- substrate-free Hf0.5Zr0.5O2 film with a thickness of 6 cation layers, cut parallel to the (001) plane of the polar Pca21 crystal, polar axis c, Hf and Zr in alternate planes, 1×2 cell, with 2 × (OH⁻ added on the positive face and H⁺ added on the negative face), doped with 1 Mg for Hf and 1 O vacancy per 53 Å² cell, dopants in the middle layers: one-shot HSE06 on r2SCAN+rVV10 orbitals and geometries (remark: not checked against measurements; the doped film is only metastable; includes a rearrangement of a face) solution energy (taking up rock-salt MgO and giving off monoclinic HfO2) 0.694 eV per Mg
- substrate-free TiO2 film (tetragonal rutile, P42/mnm) with (110) orientation and 6 layers of cations, 2×1 cell, bare, doped with 1 Mg for Ti and 1 O vacancy per 38 Å² cell, dopants in the outermost cation layer: r2SCAN+rVV10 (remark: not checked against measurements) solution energy (taking up rock-salt MgO and giving off rutile TiO2) 1.115 eV per Mg, change on doping in the vacuum-level step (face near the dopants minus far face) -0.57 eV